Calculated properties

When decohesion between adjacent (111) planes in lead selenide in Fm-3m is calculated with r2SCAN meta-GGA (remark: this method missed its lab check; may depend on the slab's thickness; leaves out plastic flow and lattice trapping), the mode I critical stress intensity factor from the Griffith criterion, minimized over crack-front directions is 0.235 MPa m^0.5 and the ideally brittle (Griffith) mode I toughness, maximised over crack front orientation is 0.237 MPa m^0.5.

When the band of the Si-C stretch of CH3 bonded to Si (one mode per cell) at the reacting site after the step O-H* + HfCl4 → O-HfCl3* + HCl on α-cristobalite SiO2(101) with OSi(CH3)3 and OH surface densities of 2.4 and 2.4 nm⁻², respectively (1.6 nm² cell) is calculated with r2SCAN+rVV10 (remark: one of several forms of this termination; the product may have lower forms; less sure, as it couples to atoms that were held), the contrib. of named motion to band is 78 %.

When Si2H6* → 2 SiH3* on Si-terminated TaSi2(10-12) with 15.7 nm⁻² of preadsorbed F (1.53 nm² cell) is calculated with harmonic transition-state theory on RPBE//rev-vdW-DF2 (remark: the surface itself rearranges; the layer rearranges into a lower form than its reference; it may split as it lands; the layer has a lower arrangement that the search missed; the barrier may be too high, as the path starts above the reactants' lowest state; counts from the reactant's rearranged layer; the top may be too high, as its layer is in a higher form than the reactant's; the search may have missed a lower arrangement of the layer; may include a further rebuilding of the surface; a lower path, on which other bonds change too, may exist; the reactant is unbound in this method, so this means little), the log10(k_f/s⁻¹) at 200 °C is -11.7, the log10(k_f/s⁻¹) at 300 °C is -7.6 and the log10(k_f/s⁻¹) at 400 °C is -4.7.

We ran DFT-LDA on polar orthorhombic (Pca21) ZrO2 with Ga on 6.25% of the cation sites and compensating vacancies on 1.56% of the O sites (clamped to the polar phase's (001) plane at -1% biaxial strain, in its own lowest orientation, one quasi-random Zr30Ga2O63 cell) (remark: not checked against measurements) and found that its shortest pseudocubic lattice parameter is 4.957 Å, its length of the middle pseudocubic axis is 5.062 Å and its largest pseudocubic lattice parameter is 5.145 Å.

When CH2NH2* → CH2* + NH2* on D0₂₃ ZrAl3(110) (Al-terminated) is calculated with harmonic transition-state theory on r2SCAN+rVV10//rev-vdW-DF2 (remark: the same calculation in rev-vdW-DF2 missed its lab check on barriers), the log10(k_f/s⁻¹) at 200 °C is -3.0, the log10(k_f/s⁻¹) at 300 °C is 0.1, the log10(k_f/s⁻¹) at 400 °C is 2.3 and the log10 of the site-normalized backward rate constant in s⁻¹ at unit coverages, 300 °C is -12.3.

We ran RPBE-D3//r2SCAN+rVV10 on NO on Ge(100)-(2×1) with each dimer atom capped by a single H (coverage 0.78 per nm², intact) (remark: not checked against measurements; at best metastable, as a reacted form is lower in r2SCAN+rVV10) and found that its ΔE_ads (negative means binding) is -0.18 eV.

We ran HSE06 ΔSCF on r2SCAN+rVV10 geometries on a surface Al atom (bonded to 3 N, and to N of the adsorbate; 0.1 Å above the adsorbate-free surface's top heavy atom; one of 3 alike) beside reacted W(NtBu)2(NMe2)2 (split into C10H24N3W (on Al and N) and C2H6N (on Al)) on bare AlN(10-10) (coverage 0.59 per nm²) (remark: its lab check passed, but had no case like this; other products may be lower) and found that its Al 2p3/2 core-level shift with respect to the substrate line is 0.13 eV.

We ran rev-vdW-DF2 on the TiN(100) surface with one top-plane N atom replaced by Sn (Sn relaxes off the site) (remark: this method missed its lab check on pure metals) and found that its substitution energy (Sn taken from solid α-Sn, N returned to gaseous NH3 minus 3/2 H2) is 1.80 eV and its segregation energy E_seg with respect to the same type of site at a depth of 4.3 Å (negative if this site is favoured) is -9.07 eV.